Computed values

formula, space group, theory, result
ordered Mg0.75Hg0.25S, "P-43m, #215", r2SCAN with spin–orbit coupling, valence split off energy 0.069 eV; valence spin splitting 0.00 meV; conduction spin splitting 0.00 meV
AlZn2CuSe4, "I-42m, #121", r2SCAN with spin–orbit coupling, valence split off energy 0.13 eV; valence spin splitting 5 meV; valence spin splitting coefficient α 0.14 eV Å; conduction spin splitting 0.00 meV
MgCd3Te4, I-42m, r2SCAN with spin–orbit coupling, valence split off energy 0.83 eV; valence spin splitting 0.00 meV; conduction spin splitting 0.00 meV
Sc2SeS2, Immm, r2SCAN with spin–orbit coupling, valence split off energy 0.22 eV; valence spin splitting 0.00 meV; valence spin splitting coefficient α 0.00 eV Å; conduction spin splitting 0.00 meV; conduction spin splitting coefficient α 0.00 eV Å